Ta5VRu4 (space group P4/mmm, no. 123) was studied in r2SCAN, where its elastic modulus c11 equals 414 GPa, its elastic modulus c12 equals 166 GPa, its elastic modulus c13 equals 196 GPa, its elastic modulus c33 equals 325 GPa, its elastic modulus c44 equals 85.5 GPa and its elastic modulus c66 equals 89.9 GPa.

Within r²SCAN+rVV10, NiSe2 (space group P-3m1, no. 164) is found to have an elastic modulus c11 of 180 GPa, an elastic modulus c12 of 59.5 GPa, an elastic modulus c13 of 34.1 GPa, an elastic modulus c33 of 52.2 GPa, an elastic modulus c44 of 14.9 GPa and an elastic modulus c14 of -11.0 GPa.

ScNiPt6 (space group P4/mmm, no. 123) was studied in r2SCAN, where its elastic modulus c11 equals 316 GPa, its elastic modulus c12 equals 186 GPa, its elastic modulus c13 equals 177 GPa, its elastic modulus c33 equals 322 GPa, its elastic modulus c44 equals 106 GPa and its elastic modulus c66 equals 121 GPa.

Within r²SCAN+rVV10, PtAsTe4 (space group C2/m, no. 12) is found to have an elastic modulus c44 of 41.9 GPa, an elastic modulus c55 of 26.5 GPa, an elastic modulus c66 of 12.6 GPa, an elastic modulus c15 of -23.1 GPa, an elastic modulus c25 of 14.0 GPa and an elastic modulus c35 of -3.8 GPa.

TlPrP2S7 (space group P21/c, no. 14) was studied in r²SCAN+rVV10, where its elastic modulus c46 equals 2.1 GPa.

manganotantalite (MnTa2O6) was studied in r²SCAN+U, where its elastic modulus c44 equals 82.4 GPa, its elastic modulus c55 equals 83.5 GPa and its elastic modulus c66 equals 66.0 GPa.

Within r2SCAN, Mn5ON4 (space group Immm, no. 71) is found to have an elastic modulus c11 of 325 GPa, an elastic modulus c12 of 125 GPa, an elastic modulus c13 of 97.5 GPa, an elastic modulus c22 of 263 GPa, an elastic modulus c23 of 131 GPa and an elastic modulus c33 of 320 GPa.

Within r2SCAN, MoPd2 (space group Immm, no. 71) is found to have an elastic modulus c11 of 400 GPa, an elastic modulus c12 of 207 GPa, an elastic modulus c13 of 113 GPa, an elastic modulus c22 of 332 GPa, an elastic modulus c23 of 189 GPa and an elastic modulus c33 of 420 GPa.

ZrTiIr (space group Imma, no. 74) was studied in r2SCAN, where its elastic modulus c44 equals 81.9 GPa, its elastic modulus c55 equals 89.9 GPa and its elastic modulus c66 equals 77.5 GPa.

Within r2SCAN, ZrFe3B2 (space group P6/mmm) is found to have an elastic modulus c11 of 328 GPa, an elastic modulus c12 of 76.4 GPa, an elastic modulus c13 of 149 GPa, an elastic modulus c33 of 287 GPa and an elastic modulus c44 of 114 GPa.

Within r²SCAN+rVV10, La6AsS5 (space group C2/m, no. 12) is found to have an elastic modulus c11 of 140 GPa, an elastic modulus c12 of 45.8 GPa, an elastic modulus c13 of 66.0 GPa, an elastic modulus c22 of 141 GPa, an elastic modulus c23 of 66.3 GPa and an elastic modulus c33 of 120 GPa.

Within r2SCAN, HgPdP2O7 (space group C2/c, no. 15) is found to have an elastic modulus c44 of 62.2 GPa, an elastic modulus c55 of 42.0 GPa, an elastic modulus c66 of 14.1 GPa, an elastic modulus c15 of 17.3 GPa, an elastic modulus c25 of 23.1 GPa and an elastic modulus c35 of 37.7 GPa.

hilgardite-1A (Ca2B5O9Cl·H2O) (space group P1) was studied in r2SCAN, where its elastic modulus c11 equals 227 GPa, its elastic modulus c12 equals 56.1 GPa, its elastic modulus c13 equals 57.0 GPa, its elastic modulus c22 equals 151 GPa, its elastic modulus c23 equals 34.6 GPa and its elastic modulus c33 equals 151 GPa.

Within r2SCAN, Mg3Cu2Ga4 (space group C2/m, no. 12) is found to have an elastic modulus c11 of 104 GPa, an elastic modulus c12 of 54.8 GPa, an elastic modulus c13 of 63.5 GPa, an elastic modulus c22 of 142 GPa, an elastic modulus c23 of 55.5 GPa and an elastic modulus c33 of 78.8 GPa.

CaTi4O8 (space group C2/m, no. 12) was studied in r²SCAN+U, where its elastic modulus c11 equals 275 GPa, its elastic modulus c12 equals 67.3 GPa, its elastic modulus c13 equals 27.6 GPa, its elastic modulus c22 equals 284 GPa, its elastic modulus c23 equals 37.8 GPa and its elastic modulus c33 equals 110 GPa.

AsO2 (space group P-1, no. 2) was studied in r²SCAN+rVV10, where its elastic modulus c44 equals 32.2 GPa, its elastic modulus c55 equals 33.4 GPa, its elastic modulus c66 equals 21.3 GPa, its elastic modulus c14 equals -2.0 GPa, its elastic modulus c15 equals 4.4 GPa and its elastic modulus c16 equals -1.4 GPa.

Ca4Ir7Sb6 (space group Im-3m, no. 229) was studied in r2SCAN, where its elastic modulus c11 equals 223 GPa, its elastic modulus c12 equals 85.0 GPa and its elastic modulus c44 equals 82.7 GPa.

Within r²SCAN+rVV10, Ba2Au (space group P-3m1, no. 164) is found to have an elastic modulus c11 of 27.5 GPa, an elastic modulus c12 of 9.8 GPa, an elastic modulus c13 of 7.7 GPa, an elastic modulus c33 of 18.9 GPa, an elastic modulus c44 of 4.3 GPa and an elastic modulus c14 of -2.7 GPa.

Within r2SCAN, Hf2CTe (space group P63/mmc, no. 194) is found to have an elastic modulus c11 of 275 GPa, an elastic modulus c12 of 78.7 GPa, an elastic modulus c13 of 88.4 GPa, an elastic modulus c33 of 295 GPa and an elastic modulus c44 of 114 GPa.

Within r2SCAN, Ba5SrO6 (space group C2/m, no. 12) is found to have an elastic modulus c46 of 3.5 GPa.

Within r2SCAN, Mn5Al8 (space group I-43m, no. 217) is found to have an elastic modulus c11 of 207 GPa, an elastic modulus c12 of 53.7 GPa and an elastic modulus c44 of 68.8 GPa.

Within r2SCAN, Sr2Ru2Ge2N (space group C2/m, no. 12) is found to have an elastic modulus c44 of 51.2 GPa, an elastic modulus c55 of 34.1 GPa, an elastic modulus c66 of 44.9 GPa, an elastic modulus c15 of -3.0 GPa, an elastic modulus c25 of 11.3 GPa and an elastic modulus c35 of -15.9 GPa.

CaHfO3 (space group Imma, no. 74) was studied in r2SCAN, where its elastic modulus c11 equals 305 GPa, its elastic modulus c12 equals 74.9 GPa, its elastic modulus c13 equals 126 GPa, its elastic modulus c22 equals 319 GPa, its elastic modulus c23 equals 104 GPa and its elastic modulus c33 equals 347 GPa.

CaMgAl4 (space group F-43m, no. 216) was studied in r2SCAN, where its elastic modulus c11 equals 103 GPa, its elastic modulus c12 equals 43.4 GPa and its elastic modulus c44 equals 23.3 GPa.

Within r2SCAN, BaCaPb (space group Pnma, no. 62) is found to have an elastic modulus c44 of 24.5 GPa, an elastic modulus c55 of 16.8 GPa and an elastic modulus c66 of 23.1 GPa.

Within r2SCAN, V6MnFe5 (space group Immm, no. 71) is found to have an elastic modulus c11 of 242 GPa, an elastic modulus c12 of 48.1 GPa, an elastic modulus c13 of 43.8 GPa, an elastic modulus c22 of 238 GPa, an elastic modulus c23 of 48.7 GPa and an elastic modulus c33 of 242 GPa.

Within r²SCAN+rVV10, BaCu2P2Se6 (space group P-1) is found to have an elastic modulus c11 of 42.2 GPa, an elastic modulus c12 of 13.5 GPa, an elastic modulus c13 of 14.7 GPa, an elastic modulus c22 of 93.7 GPa, an elastic modulus c23 of 25.0 GPa and an elastic modulus c33 of 44.0 GPa.

GaSbTe3 (space group P21/m, no. 11) was studied in r²SCAN+rVV10, where its elastic modulus c11 equals 60.7 GPa, its elastic modulus c12 equals 21.0 GPa, its elastic modulus c13 equals 13.8 GPa, its elastic modulus c22 equals 62.1 GPa, its elastic modulus c23 equals 8.2 GPa and its elastic modulus c33 equals 24.5 GPa.

Within r²SCAN+rVV10, N2O3 (space group P212121, no. 19) is found to have an elastic modulus c11 of 16.6 GPa, an elastic modulus c12 of 7.9 GPa, an elastic modulus c13 of 8.0 GPa, an elastic modulus c22 of 18.6 GPa, an elastic modulus c23 of 5.5 GPa and an elastic modulus c33 of 15.7 GPa.

Cu2MnSe4 (space group Imma) was studied in r2SCAN, where its elastic modulus c11 equals 109 GPa, its elastic modulus c12 equals 51.4 GPa, its elastic modulus c13 equals 60.6 GPa, its elastic modulus c22 equals 107 GPa, its elastic modulus c23 equals 56.4 GPa and its elastic modulus c33 equals 68.3 GPa.

Within r²SCAN+U, BaCaFe4O8 (space group P-31m, no. 162) is found to have an elastic modulus c11 of 171 GPa, an elastic modulus c12 of 99.8 GPa, an elastic modulus c13 of 65.6 GPa, an elastic modulus c33 of 141 GPa, an elastic modulus c44 of 45.2 GPa and an elastic modulus c15 of 2.7 GPa.

Within r2SCAN, LaMgGa3 (space group Cmcm, no. 63) is found to have an elastic modulus c11 of 104 GPa, an elastic modulus c12 of 33.8 GPa, an elastic modulus c13 of 26.1 GPa, an elastic modulus c22 of 142 GPa, an elastic modulus c23 of 36.2 GPa and an elastic modulus c33 of 145 GPa.